Computed values

## Al-Ti compound Al3Ti (space group I4/mmm), (001) facet, outer planes as cut: Al2/AlTi/Al2/AlTi at depths of 0.0/2.2/4.3/6.5 Å, axes: 3.8 × 3.8 × 8.6 Å
r²SCAN+rVV10//rev-vdW-DF2 results
remark: not checked against measurements
vacuum work function: 4.29 eV